Formula	Space group	System	Functional	Remark	Result
*CH$_{2}$C(C)CH$_{2}$ → *CH$_{2}$C(C)CH + *H over Ru(0001)	-	-	RPBE//rev-vdW-DF2	-	activation barrier from the adsorbed reactant 0.72 eV
CH$_{3}$OH* → CH$_{3}$* + OH* on Al-terminated θ-CuAl$_{2}$(001)	-	-	optB88-vdW//rev-vdW-DF2	the same calculation in rev-vdW-DF2 missed its lab check	activation barrier from the adsorbed reactant 1.04 eV; energy of the transition state relative to the gas-phase reactant 0.21 eV
orthorhombic Pca2₁ Hf$_{0.5}$Zr$_{0.5}$O$_{2}$	-	Hf$_{16}$Zr$_{16}$O$_{64}$ SQS (one configuration), (111) film, in-plane strain 0% biaxial, single domain, long axis labelled 1, polarization axis labelled 3 with its sense taken from the fluorite parent	DFT (r2SCAN)	not checked against measurements	piezoelectric constant e33 -1.37 C/m²; piezoelectric constant e31 -1.86 C/m²; piezoelectric constant e32 -1.65 C/m²; piezoelectric constant e15 -0.29 C/m²; piezoelectric constant e24 0.68 C/m²
In4AsP3	P-43m	interstitial Cl, an ordered alloy	DD-RSH-CAM	-	distance from the Cl atom to its nearest neighbour, P (charge +1) 2.12 Å; distance from the Cl atom to its nearest neighbour, In (charge -1) 2.59 Å
polar orthorhombic (Pca21) HfO2 with Y on 3.12% of the cation sites, Sc on 3.12% of the cation sites and compensating vacancies on 1.56% of the O sites	-	stress-free, one quasi-random Hf30YScO63 cell, single domain, axis 1 the long one and 3 along the polarization as counted from fluorite	DFT (r2SCAN)	not checked against measurements	elastic constant C11 371 GPa; elastic constant C22 400 GPa; elastic constant C33 401 GPa; elastic constant C23 132 GPa; elastic constant C13 111 GPa; elastic constant C12 144 GPa
gaseous InI3	-	name: indium triiodide	ωB97X-D3(BJ)	-	Hirshfeld charge on the In atom 0.42 e; Hirshfeld charge on each I atom -0.14 e
gas-phase dissociation FeCp(CO)2 → FeCp(CO) + CO	-	-	B2GP-PLYP-D3(BJ)//ωB97X-D3(BJ)	not checked against measurements; spin-contaminated	bond dissociation energy at 0 K 2.27 eV
zinc blende aluminum arsenide	F-43m	defect pair of a H interstitial and O at the As position, charge state 0, Cs symmetry	DFT (r2SCAN)	further local modes may be missing	bond length H-Al (the shortest at the defect, 64-site cell, one k-point) 1.687 Å; mean distance from O to 2 Al neighbours (for the defect's O, 64-site cell, one k-point) 1.875 Å; net spin moment 0 μB
transition state in the aqueous cleavage of the Ge-Si bond of Ge(OSiH3)(SiH3)2-SiH3 (a cluster model of SiGe under its native oxide) by HF	-	3 further explicit waters, etchant at 1 mol/L, direct path with no adduct; at this point: Ge-F forms, Ge-Si breaks and 3 H transfers	ωB97M-V/SMD//B3LYP-D4	-	Ge-Si Wiberg bond order (bond to the leaving group) 0.06; intrinsic atomic orbital charge on the central Ge 0.86 e; intrinsic atomic orbital charge on the leaving Si -0.14 e; Ge-F Wiberg bond order (forming bond) 0.56
gaseous SiPh4	-	-	PBE0-D3(BJ)	-	Si-C distance (centre to ligand) 1.873 Å; intrinsic atomic orbital charge on the central Si 1.08 e; Bader charge on the central Si 2.85 e
gas-phase dissociative electron attachment e⁻ + iPrCpH → C5H5 (SMILES [C]1=CC=CC1) + iPr⁻	-	parent molecule: 1-isopropylcyclopentadiene	r2SCAN-D4//ωB97X-D3(BJ)	not checked against measurements	thermochemical threshold energy at 0 K 4.47 eV
a-Ta$_{2}$O$_{5}$ slab with 4.7 surface OH per nm²	-	reaction [C6H5N]H* + Hf(NMe2)4 → [C6H5N]Hf(NMe2)3* + HNMe2 (Hf(NMe2)4 = tetrakis(dimethylamido)hafnium) at a full inhibitor layer of aniline (bound by aniline + OH* → C6H6N* + H2O; 3.9 per nm²), in-plane cell area 1.27 nm²	r2SCAN+rVV10	not checked against measurements; one patch of a glass that a learned potential made; the slab has a lower form	reaction energy (from the separated reactants to the separated products) 0.31 eV
α-quartz silicon dioxide	P3$_{2}$21	missing Si atom, total spin moment of 0 μB in the -2 charge state and 1 μB in the -3 charge state	HISS	a lower electronic state was found; an unsure charge correction; such values missed their lab check	vertical photoionization energy (electron release from charge -3) 7.24 eV; vertical emission energy if radiative (hole capture at charge -3) 1.74 eV
Ru-doped Rh(100) (one substitutional dopant, site 1.8 Å below the surface)	-	-	BEEF-vdW on rescaled rev-vdW-DF2 geometries	the same calculation in rev-vdW-DF2 missed its lab check on pure metals	substitution energy (Ru taken from solid Ru, Rh returned to solid Rh) -0.05 eV; segregation energy (from the like site 3.7 Å deep, negative if this site is favored) -0.12 eV
clean TiO$_{2}$-terminated (001) surface of tetragonal SrTiO$_{3}$	-	etch step HCl(g) → Cl (on 1 Ti) + H (on 1 O) (HCl splitting its H-Cl bond, starting over Ti and O), 1.21 nm² slab cell	r2SCAN+rVV10	not checked against measurements	reaction energy (from the separated reactants to the product) -1.87 eV
8-formula-unit SrZrO$_{3}$ perovskite supercell with 6 Ba substituted for Sr	-	single quasirandom supercell with P21/m symmetry at zero stress	r2SCAN+rVV10	not checked against measurements; its symmetry isn't settled	calculated band gap 3.9 eV
lithium- and phosphorus-codoped wurtzite AlN, with 16.7% and 16.7% of cation sites occupied, respectively	-	zero stress, one Al$_{32}$Li$_{8}$P$_{8}$N$_{48}$ special quasirandom structure (SQS), single-domain	DFT (r2SCAN)	not checked against measurements	piezoelectric constant e33 1.52 C/m²; piezoelectric constant e31 -0.25 C/m²; piezoelectric constant e15 -0.17 C/m²; piezoelectric constant e31,f of a clamped film -0.75 C/m²
scandium trialuminide	Pm-3m	freestanding [110]-oriented nanowire, 0.95 nm in diameter,, 24-atom Al$_{18}$Sc$_{6}$ repeat unit, axial transport at 300 K	PBEsol on rescaled r2SCAN geometries	not checked against measurements	ballistic conductance 5.41 G₀; ballistic conductance per cross-sectional area 0.595 ×10¹⁵ S/m²; ratio to the bulk's ballistic conductance per area 1.03; ratio to the bulk's conductivity (at the same constant relaxation time) 0.606
Mo$_{3}$Al	Pm-3n	freestanding 0.43 nm thick membrane with (100) surface orientation, made, slab of 3 atomic layers ending in aluminum/molybdenum planes on both sides	PBEsol on rescaled r2SCAN geometries	this method missed its lab check on elements' work functions	work function 4.67 eV
bare α-Al2O3(0001)	-	Cl atom (bonded to Al of the surface) of reacted HCl (split into Cl (on Al) and H (on O)), coverage 0.73 per nm²	HSE06 ΔSCF on r2SCAN+rVV10 geometries	not checked against measurements; other products may be lower	core-level Cl 2p3/2 binding-energy shift (relative to Cl bonded to H in gaseous HCl) -3.77 eV
free-standing wz-GaN(0001) (bulk space group P6_3mc, thickness of 5 cation layers)	-	clean surface	r2SCAN+rVV10	not checked against measurements; it may have no barrier to the lower form; only metastable	polar displacement in the film's middle as a share of the bulk's (along the bulk's direction) 85 %; polar displacement of the cations relative to the anions in the film's middle (in-plane magnitude) 0.000 Å; polar displacement of the cations relative to the anions in the film's middle (toward the positive face) 0.541 Å
gas-phase dissociative electron attachment e⁻ + Ru(C6H6)(cod) → Ru(C6H6)⁻ + cod	-	cod: 1,5-cyclooctadiene	B2GP-PLYP-D3(BJ)//ωB97X-D3(BJ)	not checked against measurements	thermochemical threshold energy at 0 K 3.69 eV
CaHgSn	P6$_{3}$mc	geometry optimized at the r²SCAN level	DFT (PBEsol)	-	mean Fermi velocity 5.26 ×10⁵ m/s
Al(CH$_{3}$)$_{2}$Cl$_{2}$ + CoCl → Al(CH$_{3}$)Cl$_{2}$ + Co(CH$_{3}$)Cl reaction with all species adsorbed on Al/Co-terminated CoAl(110)	-	-	harmonic transition-state theory on RPBE//rev-vdW-DF2	a bond is so stretched that an adsorbate may be little more than its pieces; a pose with a barely broken bond is lower; the program warned about an electronic state; further bonds break past the saddle	log10 of the forward rate constant in s⁻¹ (200 °C, per site at unit coverages) 1.6; log10 of the forward rate constant in s⁻¹ (300 °C, per site at unit coverages) 3.4; log10 of the forward rate constant in s⁻¹ (400 °C, per site at unit coverages) 4.7